r²SCAN+rVV10 predicts that Fm-3m SrTe(100) on I-42d ZnSiAs2(110) has an ideal work of separation (W_sep) of 0.39 J m⁻², a d_min (film–substrate) of 2.72 Å and an interface dipole of -1.41 eV.